DFT results

When rhombohedral lanthanum thallium sulfide (LaTlS2) in R-3m, no. 166 is calculated with WC, the electron band mass is 0.92 m_0.

We ran PBEsol on orthorhombic Lu2S2Te in Immm, no. 71 (on the lattice of Sc2S2Te) and found that its calculated smallest direct gap is 1.331 eV.

We ran HSE06 on tetragonal ordered Mg0.375Cd0.375Zn0.25O in P4mm, no. 99 and found that its calculated bandgap is 1.55 eV.

We ran PBEsol on hexagonal intermetallic TaNi6Zn in P-6m2, no. 187 and found that its elastic tensor component C33 is 391.4 GPa, its elastic tensor component C44 is 65.71 GPa, its polycrystalline Poisson's ratio ν (Hill average) is 0.333, its longitudinal acoustic velocity (polycrystalline average) is 5.532 km s⁻¹, its isotropic aggregate V_S is 2.767 km s⁻¹ and its Debye temperature from elastic wave velocities is 410.4 K.